First-principles data

HSE06@PBE run on Cd3SSe2(010) slab in Imm2, 12.7 Å thick film finished: ionization potential (IP) = 6.35 eV
PBEsol run on altaite (PbTe), (001) facet, 12.9 Å thick film finished: ionization potential (IP) = 4.59 eV [observed: PbTe (Fm-3m): ionisation energy 5 eV (photoemission threshold)]
r²SCAN run on Ga3Sb2P(010) slab in Imm2, 12.5 Å thick film finished: ionization potential (IP) = 4.73 eV
LDA run on Cd5S3Se2(100) slab in I-4m2, 6.3 Å thick film finished: ionization potential (IP) = 5.92 eV